Computed values

We ran HSE06 on r2SCAN geometries on an O atom (bonded to 2 In and 2 Zn; 3.35 Å from the defect) at an O vacancy holding one H (charge -1; as H on metal; the missing O was bonded to 1 In, 1 Ga and 1 Zn; nearest metals Ga at 1.7 Å, Zn at 1.9 Å, Zn at 2.9 Å, In at 3.2 Å and In at 3.6 Å) in InGaZnO4 in a low-density amorphous state at 5.24 g/cm³ (remark: such values missed their lab check; a learned potential made the glass; it may ionize in a larger cell; metals trap two of the electrons, and in HSE06 such forms are almost never as stable as charge +1) and found that its quadrupole coupling C_Q of ¹⁷O is -3.33 MHz.

When an O atom (bonded to 1 In, 1 Ga and 1 Zn; 2.37 Å from the defect) at an O vacancy holding two H (charge 0; as two H on metals; the missing O was bonded to 3 In; nearest metals In at 2.1 Å, In at 2.1 Å, In at 2.1 Å, Ga at 3.2 Å and Zn at 3.7 Å) in amorphous In-Ga-Zn oxide (In:Ga:Zn = 1:2:1) is calculated with r²SCAN (remark: such values missed their lab check; a learned potential made the glass), the quadrupole coupling C_Q of ¹⁷O is 5.44 MHz and the field-gradient asymmetry η is 0.83.

We ran r²SCAN on an O atom (bonded to 2 In, 1 Ga and 1 Zn; 3.89 Å from the defect) at interstitial H (charge +1; as a hydroxyl; nearest metals Ga at 2.4 Å, In at 2.5 Å, Zn at 2.6 Å, In at 2.6 Å and Zn at 3.0 Å) in amorphous In-Ga-Zn oxide (In:Ga:Zn = 2:1:1) (remark: such values missed their lab check; a learned potential made the glass) and found that its quadrupole coupling C_Q of ¹⁷O is 2.20 MHz and its field-gradient asymmetry η is 0.73.

We ran LAK on r2SCAN geometries on an O atom (bonded to 2 In and 2 Ga; 2.77 Å from the defect) at interstitial H (charge -1; as H on metal; nearest metals Ga at 1.6 Å, Ga at 2.2 Å, Ga at 3.2 Å, Ga at 3.3 Å and In at 3.4 Å) in amorphous 1:4:1 indium-gallium-zinc oxide (remark: such values missed their lab check; a learned potential made the glass; usually not the lowest form at this charge; includes a lasting rearrangement of the glass) and found that its quadrupole coupling C_Q of ¹⁷O is -1.73 MHz.

We ran r²SCAN on an O atom (bonded to 4 In; 3.37 Å from the defect) at an O vacancy (charge 0; the missing O was bonded to 4 In; nearest metals In at 1.6 Å, In at 1.8 Å, In at 2.4 Å, In at 2.5 Å and In at 3.7 Å) in amorphous In2O3 (remark: such values missed their lab check; a learned potential made the glass) and found that its quadrupole coupling C_Q of ¹⁷O is 2.65 MHz and its field-gradient asymmetry η is 0.66.

We ran HSE06 on r2SCAN geometries on an O atom (bonded to 1 In and 2 Zn; 2.64 Å from the defect) at an O vacancy holding one H (charge +1; as H on metal; the missing O was bonded to 2 In and 2 Zn; nearest metals Zn at 2.0 Å, In at 2.2 Å, Zn at 2.2 Å, In at 2.3 Å and Ga at 3.7 Å) in amorphous 5:1:6 indium-gallium-zinc oxide (remark: such values missed their lab check; a learned potential made the glass) and found that its quadrupole coupling C_Q of ¹⁷O is 4.40 MHz.

We ran LAK on r2SCAN geometries on an O atom (bonded to 2 In and 2 Zn; 3.91 Å from the defect) at interstitial H (charge +1; as a hydroxyl; nearest metals Zn at 2.4 Å, Zn at 2.5 Å, Zn at 2.6 Å, In at 2.7 Å and Zn at 2.8 Å) in amorphous indium-zinc oxide (1:3 In:Zn) (remark: such values missed their lab check; a learned potential made the glass; includes a lasting rearrangement of the glass) and found that its quadrupole coupling C_Q of ¹⁷O is -1.81 MHz.

We ran r²SCAN on an O atom (bonded to 1 In and 2 Ga at 1.84 to 2.39 Å) in amorphous indium-gallium oxide (1:5 In:Ga) (defect-free, quenched sample 2) (remark: such values missed their lab check; a learned potential made the glass) and found that its quadrupole coupling C_Q of ¹⁷O is 5.71 MHz and its field-gradient asymmetry η is 0.48.